{"compound": "amorphous InGaZnO4 of low density (5.53 g/cm³)", "system": "O atom (neighbours Ga at 1.81 Å (which has 4 O), In at 2.09 Å (5 O), In at 2.15 Å (5 O), Zn at 2.37 Å (5 O)), defect-free, quenched sample 8, 1 eV broadening, energy scale calibrated to ZnO's measured peak", "method": "r2SCAN with half a core hole", "remark": "not checked against measurements; a learned potential made the glass", "peak cross-section of the O K-edge absorption (1st of 3 peaks) [Mb]": 0.71, "peak cross-section of the O K-edge absorption (2nd of 3 peaks) [Mb]": 1.02, "peak cross-section of the O K-edge absorption (3rd of 3 peaks) [Mb]": 1.03}